At the r2SCAN+D3(BJ) level, monoclinic ReMo2S3Se2Te (Cm, #8) (remark: doubtful: the cell and its end members may not have kept one structure) shows a mixing enthalpy with respect to Cm Mo3S3Se2Te and Cm Re3S3Se2Te of 30.73 meV atom⁻¹.